Computed values

[DFT (PBEsol)] (110)-oriented MnP-type zirconium monotelluride surface, 5.0 Å film: E_surf = 1.12 J/m²
[SevenNet-0 (machine-learned potential)] (001)-oriented MgTbNi surface in Cmcm, 3.9 Å film: E_surf = 0.90 J/m²
[SG4] (101)-oriented PdTl2 surface in I4/mcm, 6.5 Å film (remark: doubtful: it includes the strain energy of another functional's geometry): E_surf = 0.67 J/m²
[DFT (PBEsol)] (100)-oriented Ca2Zn3 surface in P4/mbm, 10.6 Å film: E_surf = 0.69 J/m²
[MS0] (010)-oriented Ag2SiTe3 surface in Cc, 19.9 Å film (remark: doubtful: it includes the strain energy of another functional's geometry): E_surf = 0.31 J/m²
[DFT (r2SCAN)] SrMgZn2 in R-3m, (11-20) surface, 9.2 Å film (remark: doubtful: it includes the strain energy of another functional's geometry): E_surf = 0.74 J/m²
[r2SCAN+rVV10] Y2SiSe in R-3m, (11-20) surface, 12.1 Å film: E_surf = 1.49 J/m²
[PBEsol+U] americium(III) chloride (AmCl3) in P63/m, (0001) surface plane, 6.2 Å film (remark: doubtful: it includes the strain energy of another functional's geometry): E_surf = 0.47 J/m²
[hybrid DFT (HSE06)] (100)-oriented Ta6WMo surface in I4/mmm, 11.4 Å film (remark: doubtful: it includes the strain energy of another functional's geometry): E_surf = 2.77 J/m²
[HSE03] HfCo4Ge6 in I-42m, (001) surface, 12.8 Å film (remark: doubtful: it includes the strain energy of another functional's geometry): E_surf = 1.40 J/m²
[vdW-DF-cx] (110)-oriented Rh2CuAl3 surface in P4/mmm, 8.3 Å film (remark: doubtful: it includes the strain energy of another functional's geometry): E_surf = 2.06 J/m²
[SevenNet-0 (machine-learned potential)] (101)-oriented AgCu5Zn4 surface in P4/mmm, 11.4 Å film: E_surf = 1.27 J/m²